DFT results

Crystal & Space group & Method & Nearest-neighbour Al–O distance [Å] & Nearest-neighbour Mn–O distance [Å] & Nearest-neighbour Bi–O distance [Å] \\
\hline
bismuth manganese aluminum oxide BiMnAlO$_5$ & Pbam, orthorhombic & r2SCAN+U & 1.82 & 1.90 & 2.39 \\